DFT results

## single interstitial Cu atom in a-TiSi, relaxed from the largest voids, site-averaged
PBEsol on r2SCAN geometries results
remark: not checked against measurements; a learned potential made the glass
solution energy (against bulk Cu): -0.01 eV

## OSG network (SiCOH) of composition Si₂₇C₁₈O₄₅H₅₄ with 1.5 silicon atoms per CH3 group, one triplet O2 molecule, lowest-energy solute site in one amorphous cell, centred 2.62 Å from the nearest atom of the solute-free host, minimum solute–host separation r(O–H) = 2.61 Å
PBE0-D3(BJ) on r2SCAN+rVV10 geometries results
remark: not checked against measurements; the glass is a bond-switching model; the search can miss sites where the gas takes an electron or reacts
solution energy (from the free gas, negative if bound): -0.14 eV

## hexagonal Pd₂Si (space group P-62m, no. 189), N bound to the Si vacancy, the lowest of the inequivalent Si sites, N next to 1 Si and 3 Pd, host Si displaced off the lattice sites, including the vacancy's formation, N taken from NH3 with release of H2, removed Si referred to the pure element
r2SCAN+rVV10 on rescaled r2SCAN geometries results
remark: not checked against measurements; the whole cell distorts, so it may depend much on the cell's size
solution energy (without zero-point energy): 4.73 eV
solution energy (with zero-point energy from r2SCAN): 4.29 eV

## Ti5Si3 (space group P63/mcm), Al on Si's site, rich limits set by the pure elements or spontaneous vacancies, ignoring other compounds
PBEsol on r2SCAN geometries results
remark: not checked against measurements
solution energy (Ti-rich, Al from bulk Al): -0.67 eV
solution energy (Si-rich, Al from bulk Al): 1.57 eV

## single interstitial Sb atom in a-Si₃N₄, charge 0 e, most stable site in each amorphous cell, cell-averaged
PBEsol on r2SCAN geometries results
remark: not checked against measurements; a learned potential made the glass; the guest binds to a flaw of the glass in some cells
solution energy (against bulk Sb): 3.11 eV
solution energy (against a free Sb atom): 0.01 eV

## Mo2N (space group I41/amd), Al on N's site
DFT (r2SCAN) results
remark: not checked against measurements; the host's order may not be its lowest; the perfect host can distort, which makes this less sure
solution energy (against bulk Al and N2): 5.53 eV

## hydrogenated amorphous silicon carbonitride (a-SiCN:H, 39 at.% H, Si₃₆N₂₂C₂₈H₅₄ cell), one NO molecule, lowest-energy solute site in one amorphous cell, centred 2.8 Å from the nearest atom of the solute-free host, minimum solute–host separation r(N–H) = 2.51 Å
PBE0-D3(BJ) on r2SCAN+rVV10 geometries results
remark: not checked against measurements; the glass is a bond-switching model; the search can miss sites where the gas takes an electron or reacts
solution energy (from the free gas, negative if bound): -0.29 eV

## amorphous carbon hydrogenated to 36 at.% H (model composition C₉₆H₅₄), one HF molecule, lowest-energy solute site in one amorphous cell, centred 2.6 Å from the nearest atom of the solute-free host, minimum solute–host separation r(H–C) = 1.90 Å
rev-vdW-DF2 on r2SCAN+rVV10 geometries results
remark: not checked against measurements; the glass is a bond-switching model
solution energy (from the free gas, negative if bound): -0.57 eV